Calculated properties

- interstitial C near the SiO2/4H-SiC interfaces on both polar faces (model 3), 1.5 Å into 4H-SiC from interface 1 (Si-face (0001), SiO2/4H-SiC), 2 C + 1 Si bonds at q = +2, 1 C + 3 Si bonds at q = -2: DFT-r2SCAN (remark: one site in one model; its depth differs with its charge; the same calculation in HSE06 missed its lab check) thermodynamic charge-state transition energy (0/-1) measured from the valence band top of 4H-SiC 2.08 eV